Simulation summary

reaction MoO2(acac)2* → MoO2(acac)* + acac* on Mo(110) precovered with 24.0 B per nm², 1.75 nm² cell, acac: acetylacetonate | rev-vdW-DF2 (remark: the search may have missed a lower arrangement of the layer; the saddle is mainly another motion than the bond's breaking) | breaking Mo-O bond distance at the TS 2.28 Å | imaginary frequency of the transition state (magnitude, rigid slab) 68 cm^-1 | net charge on the adsorbate at the saddle point (Bader partitioning) -0.76 e | ZPE correction to the forward barrier -0.03 eV